First-principles data

[PBEsol] Au₂MgO₄Rh (P2/m): D_calc = 10.02 g/cm^3, density of states at the Fermi level = 0.70 per eV per atom